Calculated properties

LAK on r2SCAN geometries gives a Zn atom (bonded to 4 O at 1.85 to 2.03 Å) in amorphous Ga-Zn oxide (Ga:Zn = 1:1) (defect-free, quenched sample 3) (remark: such values missed their lab check; a learned potential made the glass) a ⁶⁷Zn quadrupole coupling constant (C_Q) of -25.2 MHz.